First-principles data

Ba2GaAl7 [P-4m2]; r2SCAN; field gradient Vzz (Ba) 2.84 ×10²¹ V/m²; field gradient's asymmetry (Ba) 0.29; quadrupole coupling size (Ba) 16.2 MHz; highest NQR line (Ba) 8.22 MHz; field gradient Vzz (Ga) -6.55 ×10²¹ V/m²; field gradient's asymmetry (Ga) 0.00
RaPb<sub>3</sub>O<sub>4</sub> (radium lead oxide) [P-62c]; r2SCAN; nearest neighbours (Pb–O) 2.19 Å; nearest neighbours (Ra–O) 2.93 Å
Nd4Ge3S12 [R3c]; HSE06 (remark: 4f levels left out); computed band gap 2.95 eV; vs experimental value: band gap = 2.62 eV (trigonal)
intermetallic Pt<sub>3</sub>Zn [I4/mmm]; r2SCAN; field gradient Vzz (Zn) -0.16 ×10²¹ V/m²; field gradient's asymmetry (Zn) 0.00; quadrupole coupling size (Zn) 0.469 MHz; highest NQR line (Zn) 0.141 MHz
intermetallic MoNiPd<sub>4</sub> [P2/m]; r2SCAN; net magnetic moment 0.00 μB/atom
Cu<sub>2</sub>Se<sub>3</sub>S [Pm]; r2SCAN; elastic constant (C44) 30.9 GPa; elastic constant (C55) 47.3 GPa; elastic constant (C66) 18.8 GPa; elastic constant (C15) -4.6 GPa; elastic constant (C25) -1.1 GPa; elastic constant (C35) -1.7 GPa
SnN<sub>2</sub>H<sub>6</sub>F<sub>4</sub> [P2<sub>1</sub>/c]; r2SCAN; r2SCAN gap without the coupling 5.98 eV
Sr<sub>2</sub>CaSnO (strontium calcium tin oxide) [P4/mmm]; r²SCAN+rVV10; nearest neighbours (Ca–O) 2.45 Å; nearest neighbours (Sr–O) 2.54 Å; nearest neighbours (Sr–Sn) 3.53 Å
Sc2Zr5O13 [R3]; HSE06; computed least direct gap 5.56 eV; computed band gap with spin-orbit coupling 5.45 eV
Mn4CoAuN2 [P-6m2]; r2SCAN; volume 11.8 Å³/atom
CsLiUI<sub>6</sub> (cesium lithium uranium iodide) [P-31c]; r²SCAN+U; field gradient Vzz (Cs) -4.05 ×10²¹ V/m²; field gradient's asymmetry (Cs) 0.00; quadrupole coupling size (Cs) 0.336 MHz; highest NQR line (Cs) 0.072 MHz; field gradient Vzz (Li) 0.00 ×10²¹ V/m²; field gradient Vzz (I) 14.2 ×10²¹ V/m²
RbRa<sub>2</sub>Fe<sub>2</sub>F<sub>9</sub> (rubidium radium iron fluoride) [P1]; HSE06; sizes of the largest moments within atomic spheres (Fe) 3.41 μB